DFT results

PBEsol predicts that a sheet of Sb4S3SeTe2 (+4% uniaxial strain along a shortest lattice vector) has a unit-cell parameter a of 4.176 angstrom, a lattice constant b of 6.864 angstrom, an average nearest-neighbor distance ⟨dNN⟩ of 2.764 angstrom, a height difference Δz between the highest and lowest atoms of 6.848 angstrom, a smallest first-neighbour distance of selenium of 2.756 angstrom and a maximum distance from Se to its first-shell neighbors of 2.831 angstrom. optB88-vdW gives ordered W0.5Mo0.5SSe (space group P-6m2) a V/N of 19.9 Å3/atom. PET-OMat-S (machine-learned potential) predicts that ordered Sn0.125Si0.875 (space group P-43m) (+1.5% uniaxial strain along [110]) has a lowest zone-center optical phonon frequency (negative if imaginary) of 98.72 1/cm. r2SCAN predicts that an atomically thin sheet of ordered Zr0.5Ti0.5SSe (+2% uniaxial strain along a shortest lattice vector, other dimensions held) (remark: doubtful) has a valence band maximum below the vacuum level of 5.92 eV. PBE gives ordered W0.5Mo0.5Co3 (space group P-6m2) (at 15 GPa) a unit-cell parameter a of 5.018 angstrom, a c-axis lattice parameter of 4.022 angstrom, a density ρ of 11.99 g/cm³, an average nearest-neighbor distance ⟨dNN⟩ of 2.452 angstrom, a smallest first-neighbour distance of tungsten of 2.506 angstrom and a maximum distance from W to its first-shell neighbors of 2.509 angstrom. WC predicts that CaPbHfTiO6 (space group Pm) (at 3 GPa) (remark: doubtful: the cells may differ in a second way, such as a distortion that only some of them made, so their differences needn't come from the stated change) has a calculated smallest valence-to-conduction band gap at the same k-point of 2.895 eV. PBE predicts that Cr2O3 (space group R-3c) has a unit-cell parameter a of 4.944 angstrom, a c-axis lattice parameter of 13.81 angstrom, a density ρ of 5.178 g/cm³, an average nearest-neighbor distance ⟨dNN⟩ of 1.969 angstrom, a smallest first-neighbour distance of oxygen of 1.969 angstrom and a maximum distance from O to its first-shell neighbors of 2.026 angstrom. When it is measured, a = 4.93, c = 13.51 Å and the density is 5.21 g/cm³ (corundum). SevenNet-0 (machine-learned potential) predicts that indium(II) telluride (space group Fm-3m) (+1% biaxial strain in the (001) plane, other dimensions held) has an energy relative to the unstrained structure of 1.461 meV atom⁻¹ and a mean in-plane normal stress in the tension-positive convention of 0.741 GPa. PET-OMat-S (machine-learned potential) gives TiCuInAl (space group P4mm) (remark: without LO-TO splitting) a highest phonon wavenumber at q = 0 (without LO–TO splitting) of 303 1/cm. PBE+D3(BJ) gives ZrMoS4 (space group P-6m2) (+0.8% uniaxial strain along [0001]) a V/N of 19.5 Å3/atom. PBE gives KPS3 (space group C2/m) (remark: doubtful) a mh* (harmonic average over directions) of 1.904 m0. r2SCAN predicts that Pb2ZrMnO6 (space group P4mm) has a largest on-site spin moment of 2.800 μB.